Simulation summary

Within r2SCAN + SOC, intermetallic WMn2Pd9 [P4/mmm, #123] is found to have a magnetic anisotropy constant of -0.39 MJ/m³ and a magnetic anisotropy energy of -0.22 meV per magnetic atom.